Computed values

compound & symmetry & system & method & remark & result \\
\hline
AsO₆Pb₂Ti & Fm-3m & at 4 GPa & DFT (PBE) & - & calculated band gap 0.00 eV \\
GeSi₅TiW₂ & I4mm & +3% isotropic strain within the (001) plane & DFT (PBEsol) & - & cell volume per atom 14.4 A^3/atom \\
HfZrO4 & Pc & +2% uniaxial strain along [010] & AM05 & - & calculated Eg^dir 4.190 eV \\
ordered HfNCl₀.₅Br₀.₅ & Pmm2 & - & PET-OMat-S+D3(BJ) (machine-learned potential) & without LO-TO splitting & top zone-centre optical mode 681 cm^-1 \\